Calculated properties

1. InZnPtBa (R3m, No. 160), (11-20) surface, film 9.0 angstroms in thickness: vdW-DF3-opt2 (remark: doubtful: it includes the strain energy of another functional's geometry) surface energy 0.78 J/m2
2. Al$_4$InP$_3$Sb$_2$ (R3m, No. 160), (11-20) surface, film 8.2 angstroms in thickness: SOGGA (remark: doubtful: it includes the strain energy of another functional's geometry) surface energy 0.64 J/m2
3. IrN2 (P21/c), (010) surface, 4.9 Å film: rMS-RPBEl (remark: doubtful: it includes the strain energy of another functional's geometry) surface energy 0.75 J/m2
4. CsRbHCl (R3m), (11-20) surface, 9.1 Å film: SevenNet-l3i5 (machine-learned potential) surface energy 0.19 J/m2
5. In$_5$AsSb$_4$ (Cm, No. 8), (010) surface, film 6.8 angstroms in thickness: PBEsol surface energy 0.47 J/m2
6. GaRu$_2$Sc$_3$ (P4/mmm, No. 123), (110) surface, film 9.1 angstroms in thickness: PBEsol surface energy 1.89 J/m2
7. Bi$_2$In$_2$Au$_3$ (C2/m, No. 12), (001) surface, film 11.5 angstroms in thickness: HSE12s (remark: doubtful: it includes the strain energy of another functional's geometry) surface energy 0.24 J/m2
8. Ca6Pd5Ag (Cmmm), (010) surface, 14.9 Å film: r2SCAN+SOC (remark: doubtful: it includes the strain energy of another functional's geometry) surface energy 0.78 J/m2
9. HfTa5Mo4 (P4/mmm), (110) surface, 9.1 Å film: HSE06 (remark: doubtful: it includes the strain energy of another functional's geometry) surface energy 2.60 J/m2
10. Ni$_3$Rh (Pm-3m, No. 221), (111) surface, film 6.2 angstroms in thickness: r²SCAN (remark: doubtful: it includes the strain energy of another functional's geometry) surface energy 1.94 J/m2
11. ZrNaRb$_2$OF$_5$ (I4mm, No. 107), (100) surface, film 9.2 angstroms in thickness: SevenNet-l3i5+D3(BJ) (machine-learned potential) surface energy 0.47 J/m2
12. Ti3TaGa2C2 (P3m1), (11-20) surface, 4.6 Å film: PBEsol surface energy 2.71 J/m2
13. Ag$_6$Pd$_2$Pt (C2/m, No. 12), (100) surface, film 16.9 angstroms in thickness: r²SCAN surface energy 1.31 J/m2
14. Ba5Mg (P4/mmm), (110) surface, 6.1 Å film: HISS (remark: doubtful: it includes the strain energy of another functional's geometry) surface energy 0.29 J/m2
15. MnCo4Pd (P2/m), (110) surface, 4.4 Å film: HSE06 (remark: doubtful: it includes the strain energy of another functional's geometry) surface energy 1.45 J/m2
16. Cu3InSe4 (I-42m), (100) surface, 5.6 Å film: HISS (remark: doubtful: it includes the strain energy of another functional's geometry) surface energy 0.63 J/m2
17. In$_2$AgSbTe$_2$ (Cmc2$_1$, No. 36), (110) surface, film 13.7 angstroms in thickness: HSE06 surface energy 0.20 J/m2
18. Sn$_2$Ni$_3$CuAu (Cm, No. 8), (010) surface, film 9.8 angstroms in thickness: N12 (remark: doubtful: it includes the strain energy of another functional's geometry) surface energy 1.16 J/m2
19. ZrAuGe2 (P4/nmm), (101) surface, 14.4 Å film: PBEsol surface energy 1.45 J/m2
20. Ag8Cu (C2/m), (001) surface, 10.7 Å film: PBEsol surface energy 1.18 J/m2
21. In$_2$IrCa (Cmcm, No. 63), (010) surface, film 10.4 angstroms in thickness: r²SCAN surface energy 0.78 J/m2
22. ZrIrCuAl (F-43m), (110) surface, 6.6 Å film: PET-OMat-S (machine-learned potential) surface energy 1.49 J/m2
23. AlYMg (P-62m, No. 189), (10-10) surface, film 19.0 angstroms in thickness: PET-OMAD-S (machine-learned potential) surface energy 1.32 J/m2
24. HfPo (P6$_3$/mmc, No. 194), (11-20) surface, film 9.3 angstroms in thickness: PBEsol surface energy 0.84 J/m2